DFT results

crystal, theory, remark, W-Cl bond length in the transition state (breaking bond) [Å], forming Cl-Si bond distance at the TS [Å], "ν_imag of the transition state (magnitude, slab frozen) [cm^-1]", net Bader charge on the adsorbate in the activated complex [e], zero-point vibrational energy correction to the forward reaction barrier [eV]
conversion of adsorbed WOCl4 and adsorbed SiH3 into adsorbed WOCl3 and adsorbed SiH3Cl on Si-terminated tetragonal WSi2(112), rev-vdW-DF2, further bonds break past the saddle, 2.42, 2.62, 157, -1.67, -0.05